DFT results

Within HSE12s, Ti5Ta (P-62m, No. 189) is found to have a calculated band gap of 0.00 eV.
Mn3CoPtNi7 (Pmm2, No. 25) was studied in GGA-PBEsol, where its calculated band gap equals 0.00 eV.
C6H18SSi2 (C2/c, No. 15) (at 6 GPa) was studied in r2SCAN+rVV10, where its calculated band gap equals 5.13 eV.
Within PBEsol+SOC, Sr2HfFeO6 (Fm-3m) is found to have a calculated band gap of 0.00 eV.
Within GGA-PBEsol, Ag2SnSiTe4 (P1, No. 1) (+4.5% uniaxial strain along [010], other dimensions held) is found to have a calculated band gap of 0.20 eV.
Within vdW-DF3-opt1, Ag3P11 (Cm, No. 8) is found to have a calculated band gap of 0.84 eV.
Within rMS-RPBEl, VFe5Cu2 (I4/mmm, No. 139) (remark: doubtful) is found to have a calculated band gap of 0.00 eV.
Within BEEF-vdW, HfZrTi2Pd2 (I4/mmm, No. 139) (I4/mmm order with 80% unlike pairs) is found to have a calculated band gap of 0.00 eV.